Calculated properties

1. Si₄C₃Ge in I4̄2m, +1% strain applied along the [110] axis: DFT (r2SCAN) (remark: without LO-TO splitting) ω_max(Γ) 728 cm-1
2. MgIrZn₂ in I4̄m2: DFT-PBEsol K0 137 GPa
3. ordered In₀.₈Ga₀.₂P₀.₆As₀.₄ in R3m, +3% strain along [112̄0], no Poisson relaxation: MACE-MPA-0 (machine-learned potential) E_strained − E_unstrained 7.238 meV/atom, uniaxial stress (tension positive) 2.830 GPa
4. ordered Ta₁.₅Nb₂.₅Al₀.₅Ga₀.₅Ge in P1: DFT-PBEsol V/N 17 Å³ per atom
5. Cd4S3Te in Cm: r2SCAN+rVV10 V/N 27 Å³ per atom
6. Ni₃S in Cmcm, +4.5% equibiaxial strain in (001): PET-OMat-S (machine-learned potential) (remark: without LO-TO splitting) ω_max(Γ) 402 cm-1
7. LaEr₂In in P4/mmm: DFT-PBEsol (remark: doubtful: the run may have ended in a false, metastable or unconverged electronic or spin state) N(E) within ~0.2 eV of EF 4.750 states/eV per atom, mean carrier speed at the Fermi energy 0.665 10⁵ m/s, spin polarization near the Fermi level -82.19 %
8. Mg5SSeTe3 in R3m, +1.6% uniaxial strain along [0001]: PBEsol+D3(BJ) V/N 29 Å³ per atom
9. Zn2SSe in P3m1, +1% biaxial strain in the (0001) plane, other dimensions held: DFT (r2SCAN) E_strained − E_unstrained 2.030 meV/atom, mean in-plane stress (negative in compression) 1.622 GPa
10. BiSbTe₃ in Cm: DFT (LDA) V/N 33 Å³ per atom
11. B₇PSb₆ in I4̄m2: rev-vdW-DF2 (remark: doubtful: it includes the strain energy of another functional's geometry) formation energy from the elements 0.3 eV atom⁻¹
12. Ti₄Pd in I4/mmm: optB86b-vdW V/N 16 Å³ per atom
13. Sr₂AgAuBi₂ in Cm: DFT (r2SCAN) crystal density 8.284 g/cc, mean nearest-neighbour distance 3.036 Å, unit-cell parameter a 19.40 Å, cell length b 4.878 Å, length of lattice vector c 8.437 Å, conventional unit cell angle β 115.6 deg
14. MoN in P6₃/mmc, +1.2% equibiaxial strain in (101̄0): DFT (r2SCAN) N(E) within ~0.2 eV of EF 0.363 states/eV per atom, E_strained − E_unstrained 6.898 meV/atom, mean in-plane stress (negative in compression) 9.057 GPa
15. In2AlGaSe4 in P1, +1.6% biaxial strain in the (001) plane: DFT (r2SCAN) V/N 28 Å³ per atom
16. Ag₂ScGe in P4/mmm: hybrid DFT (HSE06) (remark: doubtful) mean carrier speed at the Fermi energy 6.000 10⁵ m/s
17. NiB in Cmcm, -4.5% strain along [010], no Poisson relaxation: HISS (remark: without LO-TO splitting) ω_max(Γ) 857 cm-1
18. PbCdSn₂Sb₄ in I4̄, ε_biax = +1.6% in the (001) plane, all other strains zero: r2SCAN+rVV10 N(E) within ~0.2 eV of EF 0.306 states/eV per atom, E_strained − E_unstrained 4.940 meV/atom, mean in-plane stress (negative in compression) 1.283 GPa
19. β-HfMo2O8 in C2/c: DFT-PBEsol wavenumber of the lowest-lying optical phonon at the Brillouin zone centre (negative if imaginary) 63.84 cm-1
20. NaInS₂ in P3̄m1: GW (G₀W₀@HSE06) computed band-gap energy 3.5 eV; vs experiment: NaInS2 (R-3m): band gap = 2.3 eV
21. FeCo₂AlC in P4/mmm, -2% equibiaxial strain in (100): revTPSS N(E) within ~0.2 eV of EF 0.493 states/eV per atom, spin polarization near the Fermi level -7.01 %, maximum atom-resolved spin moment 0.606 μ_B
22. LaAsO4 in I41/amd: MS0 computed minimum vertical band gap 4.584 eV
23. CsMg₄PAs₂ in P4/mmm, +2% equibiaxial strain in (100): DFT (r2SCAN) E_strained − E_unstrained 4.617 meV/atom, mean in-plane stress (negative in compression) 1.352 GPa
24. TaVCSi in P3̄m1: DFT (r2SCAN) ρ(300 K) 22 μΩ cm